First-principles data

At the LAK on r²SCAN geometries level, a Zn atom (bonded to 4 O at 1.93 to 2.04 Å) in a-InGaZnO$_{4}$ (cooling rate 270 K/ps) (defect-free quenched configuration #2) (remark: such values missed their lab check; a learned potential made the glass) shows a ⁶⁷Zn quadrupolar coupling constant C_Q of -21.6 MHz.